Computed values

When a samarium-for-cadmium substitution in Cd₈Te₇Se (F4̄3m, #216) (at (0.62, 0.62, 0.62) on a 16e lattice site) is calculated with DFT-HSE06 (remark: 4f levels left out), the (+1/0) charge transition level above the VBM is 1.39 eV and the (+1/0) charge transition level below the CBM is 0.01 eV.

We ran DFT-HSE06 on a (001)-oriented Sr₂AgIrO₆ surface (P1̄, #2) (terminated by O over O and AgIrO, from the bulk band edges) and found that its electron affinity (EA) is 5.60 eV.

When a (001)-oriented Mg₂OS surface (Pmmn, #59) (terminated by MgS over O) is calculated with DFT-r2SCAN, the surface energy γ is 0.66 J m⁻².

We ran DFT-HSE06 on a (112̄0)-oriented Rb₃Cr(OH)₆ surface (R3̄c, #167) (terminated by 2 Rb over 2 O, from the bulk band edges) and found that its electron affinity (EA) is 0.13 eV.

We ran DFT-r2SCAN on a (001)-oriented Mn₂FeGe₃ surface (Cmmm, #65) (terminated by 2 Ge over Mn₂FeGe) and found that its electron work function is 5.01 eV.

When a carbon-for-phosphorus substitution in chalcopyrite MgGeP₂ (growth conditions giving the lowest defect formation energy) is calculated with r2SCAN with HSE06 band edges, the defect formation energy with EF halfway between the VBM and CBM is 2.37 eV.

We ran DFT-HSE06 on a tin-for-indium substitution in In₈As₇P (F4̄3m, #216) (at (0.13, 0.13, 0.13) on a 16e lattice site) (remark: further charges may be stable) and found that its (+1/0) charge transition level above the VBM is 0.53 eV and its (+1/0) charge transition level below the CBM is 0.00 eV.

We ran r2SCAN with HSE06 band edges on a strontium antisite on the scandium site in SrSc₂F₈ (C2/m, #12) (remark: further charges may be stable) and found that its FWHM at 300 K of the luminescence from electron capture by a centre of charge 0 is 1.01 eV.